Task: estimate the r2SCAN+rVV10 result for Ba14Sn3As12 [R3].
Answer: Ba 5p orbital occupancy per atom 6.0, occupied Ba 5p band center relative to the valence band maximum -13.21 eV, Sn 5s orbital occupancy per atom 1.5, occupied Sn 5s band center relative to the valence band maximum -7.20 eV, Sn 5p orbital occupancy per atom 2.5 and As 4s orbital occupancy per atom 1.8

Task: estimate the r2SCAN+U+rVV10 result for CdInVCl$_6$ [C2].
Answer: CBM effective mass 2.00 m_0

Task: estimate the r²SCAN result for LaRuSiN [P4/nmm].
Answer: worst-axis ρ$_{0λ}$ 44.4 ×10⁻¹⁶ Ω m²

Task: estimate the r²SCAN result for Ti$_3$TaN$_2$ [Cmcm].
Answer: plasma frequency ω$_p$ 4.07 eV, square root of the mean-square Fermi velocity 4.47 ×10⁵ m/s, ρ·λ 13.5 ×10⁻¹⁶ Ω m², smallest intraband plasma frequency 3.07 eV, maximum plasma frequency 5.44 eV and ρ × λ (best axis) 7.46 ×10⁻¹⁶ Ω m²

Task: estimate the r²SCAN result for Hf$_6$CoIn$_2$ [P$\bar{6}$2m].
Answer: bulk modulus B 118 GPa

Task: estimate the r2SCAN+U result for Cs$_2$Cu$_3$MnF$_{12}$ [R$\bar{3}$m].
Answer: Cu quadrupolar coupling magnitude 116 MHz, highest zero-field quadrupole resonance frequency of the Cu nuclei 58.2 MHz, principal EFG component V$_{zz}$ at the Mn site 0.21 ×10²¹ V/m², EFG asymmetry (Mn) 0.11, Mn quadrupolar coupling magnitude 1.66 MHz and highest zero-field quadrupole resonance frequency of the Mn nuclei 0.497 MHz

Task: estimate the r²SCAN result for HfMnIr$_2$ [Pmmm].
Answer: 5d-projected local density of states at the Fermi level per eV per hafnium atom 0.19, 3d-projected local density of states at the Fermi level per eV per manganese atom 0.16 and 5d-projected local density of states at the Fermi level per eV per iridium atom 0.19

Task: estimate the r²SCAN result for VNi$_9$In$_2$ [P4/mmm].
Answer: bare intraband plasma frequency ħω_p 2.51 eV, unscreened plasma energy (minimum over polarisation directions) 2.15 eV, lowest plasmon energy 12.88 eV, plasmonic FOM (−Re ε/Im ε) at 633 nm 0.42, solar absorptivity of the opaque material 32 % and daylight transmission at 10 nm thickness 17 %